* Ta-Pt-Ag compound Ta$_{2}$PtAg$_{3}$ [#166]: PBEsol elastic modulus C$_{33}$ 244.6 GPa, elastic modulus C$_{44}$ 71.45 GPa, Poisson's ratio (Hill) 0.353, longitudinal wave speed c$_{L}$ in a polycrystal 4.256 km/s, speed of sound (shear waves, polycrystal) 2.028 km/s, Debye temperature from elastic constants 265.1 K